Simulation summary

Q: What does r²SCAN give for tetragonal Zn₃Se₂Te (I4̄m2)?
A: The electron effective mass is 0.12 m_e.

Task: estimate the HSE result for monoclinic Sr₆As₂PAt₃ (C2/m).
Answer: electron effective mass 0.19 m_e

Task: estimate the rev-vdW-DF2 result for a sheet of ReSeTe (P-1) (2 layers).
Answer: electron effective mass 1.50 m_e

Q: What does GGA-PBEsol give for monoclinic Ba₄Mg₄Bi₂SbAsH₄ (Pm) (remark: doubtful)?
A: The electron effective mass is 0.32 m_e.